{"compound": "hydroxylated α-cristobalite SiO2(101) (single silanols, 4.9 OH/nm²)", "system": "surface O atom (bonded to Si; accepting an H bond from N, accepting an H bond from O; 0.4 Å below the adsorbate-free surface's top heavy atom) beside reacted Sn(iPr)(NMe2)3 (turned into C9H27N3Sn (with H2 from the slab, on O)), areal coverage of 0.61 per square nanometer", "method": "PBEsol ΔSCF on r2SCAN+rVV10 geometries", "remark": "its lab check passed, but had no case like this; other products may be lower", "BE(O 1s) relative to E_vac of the surface prior to adsorption (single-line experimental calibration) [eV]": 535.37, "binding energy offset of the oxygen 1s photoemission peak from the substrate's own peak [eV]": -2.57}
{"compound": "hydroxylated rutile SnO2(110), with 4.7 terminal OH and 4.7 bridging OH per nm²", "system": "surface O atom (bonded to Sn, and to Si of the adsorbate; accepting an H bond from O; level with the adsorbate-free surface's top heavy atom) beside the adsorbed product of the step O-H* + SiMe3(NMe2) → O-SiMe3* + HNMe2, areal coverage of 0.78 per square nanometer", "method": "HSE06 ΔSCF on r2SCAN+rVV10 geometries", "remark": "its lab check passed, but had no case like this; the product may have lower forms", "BE(O 1s) relative to E_vac of the surface prior to adsorption (single-line experimental calibration) [eV]": 535.70, "binding energy offset of the oxygen 1s photoemission peak from the substrate's own peak [eV]": -0.33}
{"compound": "Si0.5Ge0.5(100) with every Si–Ge dimer saturated by OH (on Si) and H (on Ge), adjacent dimers in a row oppositely oriented", "system": "O atom (in C5H8O2; bonded to C, and to Si of the surface; accepting an H bond from O) of reacted acetylacetone (enol) (inserted into a surface Ge-Si bond), areal coverage of 0.82 per square nanometer", "method": "PBEsol ΔSCF on r2SCAN+rVV10 geometries", "remark": "one random arrangement of the alloy; other products may be lower", "BE(O 1s) relative to E_vac of the surface prior to adsorption (single-line experimental calibration) [eV]": 536.36}
{"compound": "pristine RuAl(110)", "system": "O atom (in CO; bonded to C; one of 2 alike) of reacted dicobalt hexacarbonyl tert-butylacetylene (split into C10H9Co2O4 (on Al and Ru), 2 × CO (on Ru) and H (on Ru)), areal coverage of 1.00 per square nanometer", "method": "RPBE ΔSCF on r2SCAN+rVV10 geometries", "remark": "its lab check passed, but had no case like this; other products may be lower", "binding energy E_b of the oxygen 1s level with respect to the Fermi energy after calibration to one experimental line [eV]": 531.58}
{"compound": "Si(100)-(2×1), with one H on each dimer atom", "system": "O atom (in C2HF3O2; bonded to H and C) of reacted CF3COOH (inserted into a surface Si-Si bond), coverage 0.85 per nm²", "method": "PBEsol ΔSCF on r2SCAN+rVV10 geometries", "remark": "other products may be lower", "BE(O 1s) relative to E_vac of the surface prior to adsorption (single-line experimental calibration) [eV]": 537.97}
{"compound": "gaseous thionyl chloride (SOCl2)", "system": "O atom (bonded to S), isolated molecule", "method": "PBEsol ΔSCF on r2SCAN+rVV10 geometries", "O 1s XPS binding energy on the vacuum scale with single-line experimental calibration [eV]": 539.20, "ΔE_B(O 1s) relative to O bound to 2 H in H2O(g) [eV]": -0.70}
{"compound": "amorphous InGaZnO4 with 6.9 OH per nm²", "system": "surface O atom (bonded to H and Ga, and to Sn of the adsorbate; 1.1 Å below the adsorbate-free surface's top heavy atom) beside intact adsorbed Sn(NMe2)4, coverage 0.86 per nm²", "method": "r2SCAN ΔSCF on r2SCAN+rVV10 geometries", "remark": "its lab check passed, but had no case like this; one small patch, and a learned potential made the glass; the surface is metastable, as it has a lower form; at best metastable, as a reacted form is lower", "BE(O 1s) relative to E_vac of the surface prior to adsorption (single-line experimental calibration) [eV]": 536.49, "binding energy offset of the oxygen 1s photoemission peak from the substrate's own peak [eV]": 1.94, "initial-state part of BE(O 1s) − BE(substrate O 1s) [eV]": 0.96, "O 1s XPS shift due to final-state effects, measured from the substrate's own peak [eV]": 0.98}
{"compound": "Ir(111), with a quarter layer of O in fcc hollows (2×2)", "system": "surface O atom (bonded to 3 Ir, and to Si of the adsorbate; 0.2 Å above the adsorbate-free surface's top heavy atom) beside reacted SiMe3Cl (split into C3H9Si (on O) and Cl (on Ir)), coverage 0.98 per nm²", "method": "RPBE ΔSCF on r2SCAN+rVV10 geometries", "remark": "its lab check passed, but had no case like this; other products may be lower", "binding energy E_b of the oxygen 1s level with respect to the Fermi energy after calibration to one experimental line [eV]": 530.66}
{"compound": "bare W(110) surface", "system": "O atom (in C4H10AlO; bonded to C and Al, and to W of the surface) of reacted AlMe2(OiPr) (split into C4H10AlO (on W) and CH3 (on W)), areal coverage of 0.88 per square nanometer", "method": "r2SCAN ΔSCF on r2SCAN+rVV10 geometries", "remark": "its lab check passed, but had no case like this; other products may be lower", "binding energy E_b of the oxygen 1s level with respect to the Fermi energy after calibration to one experimental line [eV]": 531.59}
{"compound": "hydroxylated monoclinic HfO2(-111), with 2.3 terminal OH and 2.3 bridging OH per nm²", "system": "O atom (bonded to H and C, and to Hf of the surface; donating an H bond to O) of intact adsorbed BuOH, coverage 0.76 per nm²", "method": "PBEsol ΔSCF on r2SCAN+rVV10 geometries", "remark": "its lab check passed, but had no case like this", "BE(O 1s) relative to E_vac of the surface prior to adsorption (single-line experimental calibration) [eV]": 537.94, "binding energy offset of the oxygen 1s photoemission peak from the substrate's own peak [eV]": 2.59}
{"compound": "bare Ru(0001) surface", "system": "O atom (bonded to H and C, and to Ru of the surface) of intact adsorbed CF3COOH, areal coverage of 0.99 per square nanometer", "method": "PBEsol ΔSCF on r2SCAN+rVV10 geometries", "remark": "its lab check passed, but had no case like this", "binding energy E_b of the oxygen 1s level with respect to the Fermi energy after calibration to one experimental line [eV]": 532.57}
{"compound": "clean C54-TiSi2(001) slab", "system": "O atom (in CO; bonded to C, and to Ti of the surface) of reacted CoCp(CO)2 (split into C5H5Co (on Si and Ti), CO (on Ti) and CO (on Si and Ti)), areal coverage of 0.64 per square nanometer", "method": "r2SCAN ΔSCF on r2SCAN+rVV10 geometries", "remark": "its lab check passed, but had no case like this; the thin slab distorts; the surface is metastable, as it has a lower form; other products may be lower", "binding energy E_b of the oxygen 1s level with respect to the Fermi energy after calibration to one experimental line [eV]": 530.57}